First-principles data

DFT (r2SCAN) gives CuFe2S3Br (space group Cm) a formation enthalpy of -0.49 eV atom⁻¹.